First-principles data

freestanding (110)-oriented tetragonal HfO$_{2}$ (P42/nmc) thin film with a thickness of 6 cation layers, (a, b, c) = (3.6, 3.6, 5.2) Å for indexing, 2:1 F-for-O exchange on both faces, 2 O replaced per face per 26 Å² cell by r²SCAN+rVV10 (remark: the same calculation in HSE06 missed its lab check; it may have no barrier to the lower form; only metastable; the k-mesh can miss a band edge) => ionisation energy (from the bulk band edge, mean of both faces) 8.29 eV
substrate-free ZrO$_{2}$ film 6 cation layers thick, cut parallel to the (001) plane of the monoclinic P21/c crystal, 2 H$_{2}$O adsorbed on each surface per 27 Å² cell by HSE06 on r²SCAN+rVV10 geometries (remark: this method missed its lab check; sensitive to the arrangement of H; the k-mesh can miss a band edge) => ionisation energy (from the bulk band edge, mean of both faces) 7.09 eV
freestanding (112)-oriented tetragonal Hf$_{0.5}$Zr$_{0.5}$O$_{2}$ (P42/nmc) thin film with a thickness of 8 cation layers, indices based on a 3.6 × 3.6 × 5.2 Å unit cell, layered Hf/Zr ordering, 3 adsorbed HF per face, 37 Å² surface cell by r²SCAN+rVV10 (remark: the same calculation in HSE06 missed its lab check; it may have no barrier to the lower form; sensitive to the arrangement of H; only metastable; the k-mesh can miss a band edge) => ionisation energy (from the bulk band edge, mean of both faces) 7.86 eV